WNiPt [Pmmn] was studied in r²SCAN, where its net magnetic moment equals 0.00 μB per atom.

Mn2Pt6B [Fm-3m] was studied in r²SCAN, where its formation energy equals -0.53 eV per atom.

PtMo15O47 [P1] was studied in HSE06, where its calculated band gap equals 1.93 eV.

LuTe2 [P-3m1] was studied in rev-vdW-DF2, where its formation energy equals -0.93 eV per atom.